Simulation summary

PBE+D3(BJ) gives MoWS₃Se (P3m1) (biaxially strained by +2% in the (0001) plane) a V/N of 18.5 Å3/atom.
DFT-PBEsol predicts that Sb₂SeTe₂ (C2/m) has a minimum distance from Te to its nearest neighbors of 2.978 Å and a d_max from Te to its first coordination shell of 3.175 Å.
vdW-DF2 predicts that AgNaBr₂ (P3m1) has a V/N of 28.0 Å3/atom.
DFT-PBE predicts that tungsten tetraboride (WB₄) (Immm) (biaxially strained by +1.5% in the (001) plane) has a density of states N(E) averaged over approximately EF ± 0.2 eV of 0.087 states/eV per atom.
DFT (LDA) predicts that ZnMgSe₂ (R3m) (biaxially strained by -0.75% in the (0001) plane) has a V/N of 23.3 Å3/atom.
PET-OMat-S (machine-learned potential) gives SiGe₅N₈ (Pm) (biaxially strained by -0.8% in the (001) plane) a V/N of 12.2 Å3/atom.
DFT-r2SCAN gives GaScN₂ (R3̄m) (cell parameters taken from ScInN₂) an electron effective mass of 0.58 m0.
Tersoff (force field) predicts that GeSi3 (Cm) (+0.75% uniaxial strain along [100]) has a strain energy Es of 0.507 meV per atom and a tension-positive uniaxial stress of 1.056 GPa.